| formula | symmetry | functional | remark | energy relative to the composition-weighted average of NbS2 and WS2 in their P-3m1 forms [meV per atom] |
|---|---|---|---|---|
| Nb3WS8 | C2/m | LDA | doubtful: it includes the strain energy of another functional's geometry | -3.016 |
| NbWS4 | P2/m | rVV10 | doubtful: the cell and its end members may not have kept one structure | -0.565 |
| NbW3S8 | C2/m | rVV10 | doubtful: the cell and its end members may not have kept one structure | -3.571 |